First-principles data

ωB97M-V/SMD//B3LYP-D4 run on bond-breaking attack by aqueous H2O2, whose O–O bond stays intact, on the Al–O bond of the Al-silicate model cluster Al(OH)2(H2O)–OSi(OH)3, 3 addl. explicit H2O, 1 M etchant, alt. path (not lowest found), ligand association at the metal first (remark: this method missed its lab check; the metal has fewer neighbors than in many solids, so may react far more easily than its film; the metal may hold too few waters; ωB97M-V's barriers on metals are below measured ones; forms with a further bridge, which can be much lower, were left out) finished: Δ‡G at 25 °C (greatest increase from the reactants or any preceding local minimum) = 59.2 kJ/mol
r²SCAN+rVV10 run on orthorhombic (Pca2_1) Hf0.5Zr0.5O2(111) ferroelectric capacitor with W-terminated WN(0001) electrodes at zero bias, 6 cation planes thick, ordered alloy, NiAs-type WN strained to fit the film, abrupt single-domain model, polarization counted from cubic fluorite, at the interface that the polarization points toward (remark: not checked against measurements) finished: N_contacts/A for O(film)–W(electrode) = 11.0 per nm², minimum d(O–W) across the interface (film O, electrode W) = 2.04 angstrom, average contact length d_avg from oxygen in the film to tungsten in the electrode = 2.16 angstrom, N_contacts/A for Hf(film)–W(electrode) = 15.5 per nm², minimum d(Hf–W) across the interface (film Hf, electrode W) = 2.90 angstrom, average contact length d_avg from hafnium in the film to tungsten in the electrode = 3.27 angstrom
r²SCAN+rVV10//rev-vdW-DF2 run on an adlayer of NH2 on Si/Ti-terminated C54-TiSi2(131) (axes a < b < c), 1.11 nm² cell (remark: not checked against measurements; lies above a mixture of thinner and denser layers in rev-vdW-DF2) finished: mean reaction energy per adsorbate for forming the adlayer from NH3(g) and H2(g), at 12.7 nm⁻² = -0.42 eV
r2SCAN run on amorphous InGaZnO4 cooled from the melt at 3 K/ps, O atom (bonded to 2 In, 1 Ga and 1 Zn; 2.27 Å from the defect) at an O vacancy (charge +2; the missing O was bonded to 2 In, 1 Ga and 1 Zn; nearest metals In at 2.0 Å, Zn at 2.1 Å, Ga at 2.3 Å, In at 2.8 Å and In at 2.8 Å) (remark: not checked against measurements; a learned potential made the glass; includes a lasting rearrangement of the glass; without the cell's charged background, about 0.2 eV higher per unit of positive charge; with the core hole its sign may differ) finished: O 1s binding energy shift without final-state effects, relative to the O average in the defect-free film = 0.04 eV, ΔEB(O 1s, initial state) with respect to the same site in the defect-free cell = 0.61 eV
PBE0-D3(BJ)//ωB97X-D3(BJ) run on gas-phase DEA channel IrCl(CO)3 + e⁻ → IrCl(CO)2⁻ + CO (remark: not checked against measurements) finished: Eth (thermochemical, 0 K) = -0.51 eV
RPBE//r²SCAN+rVV10 run on Si(111) capped by a monolayer of H, one on each topmost Si, etch step (*Si)SiI3 + I(g) → *Si• + SiI4(g) (I• breaking the last Si-Si back bond), cell area 1.15 nm² (remark: not checked against measurements; without the halogen atom's spin-orbit coupling) finished: pre-reaction adsorption energy, negative for a bound state = -0.25 eV, reaction energy from the separated reactants to the separated products = -1.04 eV
r²SCAN+rVV10 run on bare Ru(0001) surface, O atom (bonded to O, and to 2 Ru of the surface) of intact adsorbed O2, coverage 0.99 × 10¹⁴ cm⁻² (remark: at best metastable, as a reacted form is lower) finished: oxygen–oxygen bond length = 1.47 angstrom, distance from O to the nearest surface Ru atom = 2.09 angstrom, maximum O–Ru bond distance to the substrate = 2.10 angstrom, height h above the top non-H atom of the adsorbate-free slab = 1.6 angstrom
PBEsol ΔSCF on r²SCAN geometries run on α-quartz silica (P3221), S_O–V_Si complex, charge -2, atom: Si with 4 O at 1.64 to 1.90 Å and 1 S at 2.13 Å, 1.8 Å from the defect (remark: such values missed their lab check; the frozen core may make Si's shifts 10 to 20% too large) finished: EB(Si 2p) − EB(Si 2p, perfect crystal) = -2.22 eV
HSE06-D3(BJ)//r²SCAN+rVV10 run on Cl-terminated Si(001)-(2×1), reaction Si2H6(g) + Cl* → SiH3* + SiH3Cl(g) (exchange with a surface group; the two bonds swap partners) at a surface Ge atom next to Ge, surface supercell of 2.36 nm² (remark: not checked against measurements; includes a rearrangement after desorption) finished: E_des (product) = -0.07 eV
binary-encounter-Bethe (BEB) theory on Hartree-Fock orbitals with an ωB97M-V threshold run on gaseous Mo(OAc)3, name: tris(acetato)molybdenum (remark: not checked against measurements; Hartree-Fock's electronic state may differ from DFT's) finished: total electron-impact ionization cross section at 10 eV = 0.128 Å², total electron-impact ionization cross section at 12 eV = 0.322 Å², total electron-impact ionization cross section at 15 eV = 1.40 Å², total electron-impact ionization cross section at 20 eV = 5.49 Å², total electron-impact ionization cross section at 30 eV = 13.2 Å², total electron-impact ionization cross section at 50 eV = 20.8 Å²
rev-vdW-DF2 run on adsorbed Ti(HBr)(NH)Br on N/Ti-terminated TiN(100) finished: q_ads (Bader) = -0.38 e, work function shift on adsorption at 1 adsorbate per 1.07 nm² = 0.48 eV, wavenumber of the stiffest harmonic adsorbate mode = 3427 cm-1
HSE06 run on sapphire (alumina), Cd_Al, total magnetic moment 2 μB for q = +1 and 1 μB for q = 0 (remark: such energies were too low in their lab check) finished: vertical optical emission energy, conduction band to defect, charge +1 before capture = 6.34 eV, vertical electron photoionization energy of the defect in charge state 0 = 7.93 eV, Eem^vert (h⁺ capture, initial q = 0) = 0.18 eV, E_abs for hole photoemission to the valence band from q = +1 (vertical) = 1.78 eV
RPBE//rev-vdW-DF2 run on reaction MoCl5(g) + 5/2 chd(g) → Mo(s) + 5/2 C6H6(g) + 5 HCl(g), chd: 1,3-cyclohexadiene (remark: this method missed its lab check, putting depositions too far uphill) finished: ΔE_elec of reaction = -0.17 eV, reaction Gibbs energy at 200 °C with all gaseous species at partial pressures of 1 bar = -3.01 eV, reaction Gibbs energy at 300 °C with all gaseous species at partial pressures of 1 bar = -3.50 eV, reaction Gibbs energy at 400 °C with all gaseous species at partial pressures of 1 bar = -4.00 eV
HSE06 run on wurtzite gallium nitride (P63mc), vanadium replacing gallium (remark: a further charge may be stable; this method missed its lab check) finished: highest stable charge state = 2 e, minimum stable charge q_min = 0.00 e
ωB97M-V/SMD//B3LYP-D4 with 12 explicit outer waters run on [Cd(H2O)7]²⁺(aq), capped trigonal prismatic, singlet finished: average total IAO charge on the outer-sphere water molecules = 0.58 e
PBEsol run on hydroxylated m-HfO2(-111) with 2.3 terminal and 2.3 bridging OH groups per nm², band of the Hf-O stretch of OH bonded to Hf (mixed with the motion of the slab's own bonds; torsion of OH bonded to Hf; one mode per cell) at the reacting site before the step O-H* + HfCl4 → O-HfCl3* + HCl, simulation cell of 1.3 nm² finished: average bond length for the stretching mode = 2.049 angstrom
rev-vdW-DF2 run on Si-terminated hexagonal MoSi2(10-11) with an adsorbed layer of NO, A = 1.07 nm² (remark: the surface itself rearranges; at best metastable in rev-vdW-DF2) finished: Φ at 9.4 adsorbates per nm² = 6.42 eV, Bader net charge per adsorbed species (mean) at 9.4/nm² = -1.77 e
rev-vdW-DF2 run on adsorbed CH3NC on Al/Co-terminated CoAl(110) finished: nearest-neighbour C_ads–Co_surf distance = 1.77 angstrom, nearest-neighbour C_ads–Al_surf distance = 2.52 angstrom, nearest-neighbour N_ads–Co_surf distance = 2.03 angstrom, longest intra-adsorbate C-N bond length = 1.44 angstrom, C–H bond length in the adsorbate = 1.10 angstrom
HSE06 on r²SCAN geometries run on amorphous Ga-Zn-O with Ga:Zn = 1:2, O atom (bonded to 1 Ga and 2 Zn; 3.02 Å from the defect) at interstitial H (charge -1; as H on metal; nearest metals Ga at 1.5 Å, Zn at 2.2 Å, Zn at 2.3 Å, Zn at 2.9 Å and Zn at 3.4 Å) (remark: such values missed their lab check; a learned potential made the glass; usually not the lowest form at this charge) finished: C_Q(¹⁷O) = -3.70 MHz
scalar-relativistic PBE0 run on an isolated pair of neutral O and Sr atoms, lowest electronic state found, classical scattering by the repulsive part of the potential, by centre-of-mass energy (remark: not checked against measurements) finished: momentum-transport cross section for collisions at 100 eV = 2.61 Å², momentum-transport cross section for collisions at 300 eV = 1.60 Å², momentum-transport cross section for collisions at 1000 eV = 0.769 Å², momentum-transport cross section for collisions at 3000 eV = 0.341 Å²
harmonic transition-state theory on rev-vdW-DF2 run on dissociation of adsorbed NH2N into adsorbed NH2 and N on Hf/N-terminated HfN(100) (remark: this method missed its lab check on barriers; the program warned about an electronic state) finished: decadic logarithm of the forward rate coefficient in s⁻¹ at 200 °C = 5.7, decadic logarithm of the forward rate coefficient in s⁻¹ at 300 °C = 7.1, decadic logarithm of the forward rate coefficient in s⁻¹ at 400 °C = 8.0, log10 kb (s⁻¹ per site, unit coverages) at 300 °C = -1.9
HSE06 (partly with r²SCAN force constants) + T-matrix and Boltzmann transport run on c-boron nitride, Ni_B, charge q = 0, 2S = 3, n_def = 1×10²⁰ cm⁻³ (remark: the same calculation in r2SCAN missed its lab check; leaves out scattering by the defect's spin or reorientation; from a small supercell, whose images affect the defect strongly) finished: lattice thermal conductivity at 300 K with a boundary scattering length of 20 nm = 58.2 W/m-K, lattice thermal conductivity at 300 K with a boundary scattering length of 100 nm = 143 W/m-K, lattice thermal conductivity at 300 K with a boundary scattering length of 1000 nm = 248 W/m-K
r²SCAN on r²SCAN+rVV10 geometries run on I41/amd TiO2 (anatase) as a freestanding (110) slab 8 cation layers thick, adsorbate-free (remark: not checked against measurements) finished: surface formation energy (mean of both faces) = 1.31 J/m^2, absolute value of the vacuum-level discontinuity across the film = 0.00 eV
HSE06-D3(BJ)//r²SCAN+rVV10 run on hydroxylated β-Ga2O3(010), with 5.8 terminal OH and 5.8 bridging OH per nm², reaction (O)2GaMe* + H2O → (O)2Ga(OH)* + CH4 (co-reactant's ligand exchange; following O-H* + GaMe3 → O-GaMe2* + CH4 and then O-H* + O-GaMe2* → (O)2GaMe* + CH4; the grafted Ga is bonded to two O and two OH of the surface), 1.37 nm² cell (remark: not checked against measurements) finished: adsorption energy prior to reaction, negative for binding = -1.05 eV, reaction energy from separated reactants to separated products = -0.37 eV, E(separated products, best site found) − E(separated reactants) = -0.76 eV, energy of the adsorbed products relative to the separated reactants, before desorption = -0.63 eV, E_des (product) = 0.25 eV